DFT results

crystal, space group, case, functional, remark, result
BaLaSn2O6, P4/mmm, -, PET-OMat-S (machine-learned potential), without LO-TO splitting, highest phonon wavenumber at q = 0 (without LO–TO splitting) 597 cm-1
Ti5In4Si, P4/mmm, -, HSE06, -, theoretical band-gap energy 0.00 eV
NiCu2Al4, Cmmm, on the lattice of IrCu2Al4, MACE-MPA-0 (machine-learned potential), -, "Hill shear modulus 52.47 GPa; E_Hill 133.3 GPa; Poisson's ratio (Voigt–Reuss–Hill average) 0.271; speed of sound (longitudinal, polycrystalline) 5.914 km s⁻¹; transverse sound velocity v_t of the polycrystalline aggregate 3.316 km s⁻¹; Debye temperature (elastic) 449.6 K"
Na4Cu2PSb, Amm2, -, PET-OMat-S (machine-learned potential), without LO-TO splitting, highest phonon wavenumber at q = 0 (without LO–TO splitting) 347 cm-1
In4GaN4As, I-4m2, -, rev-vdW-DF2, -, DOS within ~0.2 eV of E_F 0.138 states/eV per atom
MnGa4, Im-3m, +3% shear strain between [110] and [001], r²SCAN+rVV10, not the ground state, magnetization M 0.17 μB/atom
SnMg7S6Se2, P3m1, -, HSE06, -, theoretical band-gap energy 1.71 eV
VPt7, Fm-3m, -, PET-OMat-S (machine-learned potential), -, volume per atom 15.4 Å^3/atom